Calculated properties

r2SCAN meta-GGA predicts that BaReO3 (Pm-3m) has a largest atomic moment of 1.18 μB, a magnetisation of 0.00 T and a lead of parallel spins over the best other order of -409 meV per magnetic atom.
r2SCAN meta-GGA predicts that orthorhombic Be<sub>2</sub>B<sub>2</sub>O<sub>5</sub> (Cmc2<sub>1</sub>, no. 36) has a density of 3.09 g/cm³ and a cohesive energy of 6.49 eV/atom.
r²SCAN+rVV10 gives trigonal K<sub>9</sub>I<sub>8</sub> (P-3m1, no. 164) a calculated band gap of 0.00 eV.
r²SCAN+rVV10 predicts that NaLaS2 (P-3m1) has a volume of 25.4 Å³ per atom.